Computed values

Task: estimate the PBEsol+SOC result for In<sub>2</sub>SeS (space group Pmn2<sub>1</sub>).
Answer: hole mass (harmonic mean over directions) 0.636 m_e